DFT results

compound & system & functional & remark & result \\
\hline
CH$_{2}$CCH* on Rh(100) & - & r²SCAN+rVV10//rev-vdW-DF2 & the same calculation in rev-vdW-DF2 missed its lab check & E$_{f}$ (vs. CH$_{4}$(g), H$_{2}$(g)) 2.26 eV \\
C on Si's site near the interface of SiO2 on Si0.75Ge0.25(001) strained to Si & 1.1 Å into the amorphous SiO2 from interface 1, at a site bonded to 4 O, Fermi level at the VBM of Si0.75Ge0.25, against graphite and Si & r2SCAN meta-GGA & one site in one model; not checked against measurements & formation energy for a defect charge of 0 7.43 eV \\
NH2NH adsorbed on Ir(111) precovered with 1.9 (EtCp) per nm² & 1.61 nm² cell & RPBE//rev-vdW-DF2 & the same calculation in rev-vdW-DF2 missed its lab check on clean surfaces & E$_{f}$ (vs. NH$_{3}$(g), H$_{2}$(g)) 1.86 eV \\
interstitial O near the interface of GeO2 on Ge(001) & 1.2 Å into the Ge from interface 1, bonded to 2 Ge at charge 0, bonded to 2 Ge at charge -2, Fermi level at the VBM of Ge, against O2 molecules & r2SCAN meta-GGA & one site in one model; the defect moves or rebonds away from this site; not converged with the cell's size; not checked against measurements & formation energy for a defect charge of 0 -2.33 eV; formation energy for a defect charge of -2 -1.14 eV \\
H(ads) on Al$_{3}$Ti(110) (Al termination, CH$_{3}$CH(CH$_{3}$)O precoverage 3.6 nm⁻²) & simulation cell of 1.4 nm² in the surface plane & rev-vdW-DF2 & this method missed its lab check on clean surfaces & formation energy referenced to gas-phase H$_{2}$ -0.35 eV; shift in adsorption energy vs. the clean surface (positive if weaker) -0.20 eV \\
oxygen interstitial (O_i) in amorphous In-Ga oxide with In:Ga = 1:1 & site where the defect resides as a peroxide in charge state 0, first O coordinated by In (2.26, 2.31, 2.41 Å), second O by In (2.16, 2.30 Å), Fermi level at the conduction band minimum, relative to ½O$_{2}$ & HSE06 (relaxed in HSE06) & a learned potential made the glass; not checked against measurements, and a related check on crystals missed; one site in one model; a lower form of another sort isn't counted & energy of formation for charge state -1 0.39 eV \\
interstitial O near the interface of amorphous HfO2 on monolayer WS2 & 0.3 Å into the monolayer WS2 from interface 1, bonded to 3 Hf at charge +1, bonded to 3 Hf at charge -2, Fermi level at the VBM of monolayer WS2, against O2 molecules & HISS & one site in one model; the defect moves or rebonds away from this site; its depth differs with its charge; not checked against measurements & formation energy for a defect charge of +1 0.35 eV \\
NiCl adsorbed on Si-terminated NiSi2(111) precovered with 7.8 H per nm² & 1.15 nm² cell & RPBE//rev-vdW-DF2 & the same calculation in rev-vdW-DF2 missed its lab check on clean surfaces; an adsorbed state may be short-lived & E$_{f}$ [reference phases: Ni(s), HCl(g), H$_{2}$(g)] -0.27 eV; shift in adsorption energy vs. the clean surface (positive if weaker) 0.88 eV \\
amorphous indium gallium zinc oxide (In:Ga:Zn = 2:1:3 in atomic ratio) with interstitial oxygen & at a site where it rests at charge 0 as a peroxide ion, with O bonded to Zn at 1.95 Å, Zn at 2.13 Å, In at 2.24 Å, and O bonded to Zn at 2.02 Å, Ga at 2.16 Å, Zn at 2.47 Å, Fermi level at the conduction band minimum, against ½O2 & HSE06 hybrid DFT & a learned potential made the glass; not checked against measurements, and a related check on crystals missed; a single hole may be bound too weakly; one site in one model; a lower form of another sort isn't counted & energy of formation for charge state -1 0.71 eV \\
OOH adsorbed on C$_{2}$H$_{5}$-precovered Ru(0001) with 5.9 C$_{2}$H$_{5}$ per nm² & simulation cell of 1.02 nm² in the surface plane & r²SCAN+rVV10//rev-vdW-DF2 & the same calculation in rev-vdW-DF2 missed its lab check on clean surfaces; an adsorbed state may be short-lived & E$_{f}$ (vs. H$_{2}$O(g), H$_{2}$(g)) 3.51 eV \\
SiFI₂/Mo₅Si₃(110) (Si-terminated) & - & RPBE//rev-vdW-DF2 & the same calculation in rev-vdW-DF2 missed its lab check & formation energy with HF(g), SiH$_{4}$(g), HI(g) and H$_{2}$(g) as reference species -2.32 eV \\
atomic H adsorbed on Al/Sc-terminated Al3Sc(111) precovered with 2.5 (MeCp) per nm² & simulation cell of 2.03 nm² in the surface plane & optB88-vdW//rev-vdW-DF2 & the same calculation in rev-vdW-DF2 missed its lab check on clean surfaces; the surface itself rearranges; may include a further rebuilding of the surface & formation energy referenced to gas-phase H$_{2}$ -0.35 eV \\
adsorbed CH$_{3}$CH$_{2}$CHC on the Mo–Si-terminated t-MoSi$_{2}$(110) surface (t = tetragonal) & - & rev-vdW-DF2 & this method missed its lab check & E$_{f}$ (vs. CH$_{4}$(g), H$_{2}$(g)) 2.54 eV \\
C_Si substitutional defect near the nitrided SiO$_{2}$/4H-SiC(11$\bar{2}$0) interface & 0.9 Å into the 4H-SiC from interface 1, at a site bonded to 1 C + 2 N + 1 O, Fermi level at the VBM of 4H-SiC, against graphite and Si & HISS & one site in one model; not checked against measurements & formation energy for a defect charge of +2 6.01 eV; formation energy for a defect charge of +1 5.54 eV; formation energy for a defect charge of 0 5.87 eV; formation energy for a defect charge of -1 9.53 eV; formation energy for a defect charge of -2 14.05 eV \\
Ni-terminated δ-Ni$_{2}$Si(100) (axes b < a < c) precovered with 11.5 Si per nm² with adsorbed atomic H & simulation cell of 1.05 nm² in the surface plane & RPBE//rev-vdW-DF2 & the same calculation in rev-vdW-DF2 missed its lab check on clean surfaces; the surface itself rearranges; the layer rearranges into a higher form than its reference, and a lower one may exist & formation energy referenced to gas-phase H$_{2}$ -0.37 eV; shift in adsorption energy vs. the clean surface (positive if weaker) -0.19 eV \\
O-site F dopant in a-InGaZnO$_{4}$ (3 K/ps quench) & fourfold-coordinated O site, originally 1.96 Å from Zn, 2.02 Å from Ga, 2.19 and 2.26 Å from two In, Fermi level at the bottom of the conduction band, ½F$_{2}$ and ½O$_{2}$ as references & HSE06 (relaxed in HSE06) & a learned potential made the glass; not checked against measurements; one site in one model & energy of formation for charge state +1 -0.74 eV \\
Zn replacing Al near the interface of an amorphous Al$_{2}$O$_{3}$ layer on amorphous In$_{3}$GaZn$_{2}$O$_{8}$ & 0.7 Å into the amorphous Al2O3 from interface 2, at a site bonded to 5 O, Fermi level at the VBM of amorphous In3GaZn2O8, against hcp Zn and fcc Al & HISS & one site in one model; a hybrid's energy for a metal is a doubtful reference; not checked against measurements & formation energy for a defect charge of 0 6.37 eV; formation energy for a defect charge of -1 6.77 eV \\
missing Ge atom close to the HfO$_{2}$/Ge(001) heterointerface & upper Ge(001)/HfO$_{2}$ interface 1, 7.5 Å into the Ge, site with 4 Ge bonding partners, E$_{F}$ at the VBM of Ge, against Ge & HISS & one site in one model; not converged with the cell's size; an unsure charge correction; not checked against measurements & formation energy for a defect charge of -4 6.68 eV \\
oxygen interstitial close to the amorphous HfO$_{2}$/amorphous InGaZnO$_{4}$ interface & 0.8 Å into the amorphous InGaZnO4 from interface 2, bonded to 1 Hf + 1 In + 1 O at charge +1, bonded to 1 Ga + 2 Hf at charge -2, Fermi level at the VBM of amorphous InGaZnO4, against O2 molecules & HISS & one site in one model; includes a wider rearrangement of the stack; the defect moves or rebonds away from this site; its depth differs with its charge; not checked against measurements & formation energy for a defect charge of -1 4.28 eV \\
Al(acac)(CH3) adsorbed on Al-terminated NiAl(100) & acac: acetylacetonate & RPBE//rev-vdW-DF2 & the same calculation in rev-vdW-DF2 missed its lab check & ΔE$_{f}$ [Al(s), CH$_{4}$(g), H$_{2}$O(g), H$_{2}$(g) reference] 3.86 eV \\
AlI$_{2}$ on Al/Co-terminated CoAl(110) with 6.6 preadsorbed Cl atoms/nm² & simulation cell of 0.91 nm² in the surface plane & rev-vdW-DF2 & this method missed its lab check on clean surfaces; an adsorbed state may be short-lived & E$_{f}$ [reference phases: Al(s), HI(g), H$_{2}$(g)] -3.41 eV \\
AlH(CH$_{3}$)$_{2}$I* on Al/Cu-terminated θ-CuAl$_{2}$(101) & - & RPBE//rev-vdW-DF2 & the same calculation in rev-vdW-DF2 missed its lab check; a bond is so stretched that an adsorbate may be little more than its pieces; some starts fell apart, so it may be short-lived & ΔE$_{f}$ [Al(s), CH$_{4}$(g), HI(g), H$_{2}$(g) reference] -0.23 eV \\
one added water molecule (whole or as two hydroxyls) in amorphous Ga2O3 & mean over sites beside voids, Fermi level at the conduction band minimum, against water vapour & HSE06 hybrid DFT & a learned potential made the glass; not checked against measurements, and a related check on crystals missed; without dispersion & E$_{f}$ for the hydroxyl-pair configuration, charge 0 -0.76 eV; formation energy of the undissociated molecule at charge 0 -0.34 eV \\
In on Al's site near the interface of Al2O3 on As-terminated In0.5Ga0.5As(001) & 0.4 Å into the amorphous Al2O3 from interface 1, the upper As-terminated (001) face of In0.5Ga0.5As against Al2O3, at a site bonded to 4 O, Fermi level at the VBM of In0.5Ga0.5As, against tetragonal In and fcc Al & r2SCAN meta-GGA & one site in one model; includes a wider rearrangement of the stack; not converged with the cell's size; not checked against measurements & formation energy for a defect charge of -1 3.97 eV; formation energy for a defect charge of -2 3.94 eV \\
H_O in a-InWO (In:W = 14:1) & mean over sites, Fermi level at the conduction band minimum, against ½O$_{2}$ and ½H$_{2}$ & HSE06 (relaxed in HSE06) & a learned potential made the glass; not checked against measurements; single trapped electrons weren't searched, and may be lower in hybrids; some of its traps are shallow in r2SCAN, and may ionise in a larger cell; at some sites another trap is over 1 eV lower & energy of formation for charge state -1 4.93 eV \\
CH$_{3}$CHOH adsorbed on Mo(110) with an O precoverage of 10.7 nm⁻² & simulation cell of 1.12 nm² in the surface plane & RPBE//rev-vdW-DF2 & the same calculation in rev-vdW-DF2 missed its lab check on clean surfaces; the layer has a lower arrangement that the search missed & formation energy (gas-phase references: CH$_{4}$, H$_{2}$O, H$_{2}$) 2.43 eV \\
interstitial H near the interface of ZrO2/SiO2 on Si(001) & 2.1 Å into the amorphous SiO2 from interface 2, the first interface of SiO2 with ZrO2, bonded to 1 O at charge +1, bonded to 1 Zr at charge -1, Fermi level at the VBM of Si, against H2 molecules & r2SCAN meta-GGA & one site in one model; not checked against measurements & formation energy for a defect charge of +1 0.10 eV; formation energy for a defect charge of 0 2.28 eV; formation energy for a defect charge of -1 0.49 eV \\
oxygen interstitial close to the amorphous ZrO$_{2}$/amorphous Al$_{2}$O$_{3}$ interface & site in a-ZrO$_{2}$ at 3.2 Å from interface no. 2, bound to 2 O in the +2 state and to 3 Zr in the -2 state, Fermi energy at the a-ZrO$_{2}$ valence band edge, vs. O$_{2}$ molecules & HSE06 hybrid DFT & one site in one model; the defect moves or rebonds away from this site; its depth differs with its charge; not checked against measurements & formation energy for a defect charge of -1 2.85 eV \\
interstitial-type O defect near the interface of an orthorhombic Hf$_{0.5}$Zr$_{0.5}$O$_{2}$(100) layer on non-crystalline SiO$_{2}$ & 3.0 Å into the orthorhombic Hf0.5Zr0.5O2 from interface 2, bonded to 1 Hf + 2 Zr at charge +1, bonded to 1 Hf + 2 Zr at charge -2, Fermi level at the VBM of orthorhombic Hf0.5Zr0.5O2, against O2 molecules & r2SCAN meta-GGA & one site in one model; includes a wider rearrangement of the stack; the defect moves or rebonds away from this site; its depth differs with its charge; not checked against measurements & formation energy for a defect charge of +1 0.38 eV \\
missing Si atom close to the SiO$_{2}$/Si(111) heterointerface & Si side of interface 2, depth 3.8 Å, site with 4 Si neighbors, E$_{F}$ = E$_{VBM}$ of Si, Si reference & r2SCAN meta-GGA & one site in one model; the defect moves or rebonds away from this site; not checked against measurements & formation energy for a defect charge of +2 4.26 eV \\
CCHCC on Al/Ru-terminated RuAl(110) & - & optB88-vdW//rev-vdW-DF2 & the same calculation in rev-vdW-DF2 missed its lab check & E$_{f}$ (vs. CH$_{4}$(g), H$_{2}$(g)) 5.39 eV \\
H_O (one H on an O site) in amorphous In-Ga-Sn oxide with In:Ga:Sn = 4:1:1 & mean over sites, Fermi level at the conduction band minimum, against ½O$_{2}$ and ½H$_{2}$ & HSE06 hybrid DFT & a learned potential made the glass; not checked against measurements; some of its traps are shallow in r2SCAN, and may ionise in a larger cell; at some sites another trap is over 1 eV lower & energy of formation for charge state -1 4.57 eV \\